Calculated properties

## Zr4C2O (C2/m)
r2SCAN meta-GGA results
calculated E_g: 0.00 eV

## V3Cr2Ru (P4/mmm), (110) surface, 4.1 Å film
HSE06 hybrid DFT results
calculated E_g: 0.00 eV

## Ni5O8(100) surface (C2/m), 9.0 Å film
r2SCAN+rVV10 results
remark: not the ground state
calculated E_g: 0.48 eV

## Ti5Ta(10-10) surface (P-62m), 13.0 Å film
HSE06 hybrid DFT results
calculated E_g: 0.00 eV

## ScNbGe(001) surface (I4/mmm), 22.2 Å film
HSE06 hybrid DFT results
calculated E_g: 0.00 eV

## AuIn (P6_3/mmc)
HISS+SOC results
calculated E_g: 0.00 eV
experiment: AuIn (phase not stated): band gap 0 eV (a metal, no gap)

## Li2PdI6 (P-31m), sheet, 1 layer
HSE06+D3 results
calculated E_g: 1.50 eV

## IrAl3(0001) surface (P6_3/mmc), 11.6 Å film
HSE06 hybrid DFT results
calculated E_g: 0.00 eV

## UBC (Cmcm), (100) surface, 7.2 Å film
HSE06 hybrid DFT results
calculated E_g: 0.00 eV

## ZrGe (Pnma)
HSE06 hybrid DFT results
calculated E_g: 0.00 eV
experiment: band gap 0 eV (metallic, no gap)

## NaLiTe(100) surface (P4/nmm), 13.4 Å film
WC results
calculated E_g: 2.03 eV

## CsTlTe(11-20) surface (P3m1), 14.9 Å film
DFT-LDA results
calculated E_g: 1.01 eV